Computed values

## near-interfacial V_O defect with one F atom added, a-SiO<sub>2</sub> on a-InGaZnO<sub>4</sub>, model #2, 1.7 Å into the amorphous SiO2 from interface 1
DFT (r2SCAN) results
remark: one site in one model; includes a wider rearrangement of the stack; a nearby site is lower; a lower state of another sort isn't counted; not checked against measurements
binding energy relative to interstitial F 5.4 Å into amorphous SiO<sub>2</sub>, bound positive, Fermi level at the amorphous InGaZnO<sub>4</sub> valence band edge: 3.32 eV
F binding energy relative to interstitial F 5.4 Å into a-SiO<sub>2</sub>, positive if bound, E<sub>F</sub> at midgap of a-InGaZnO<sub>4</sub>: 4.08 eV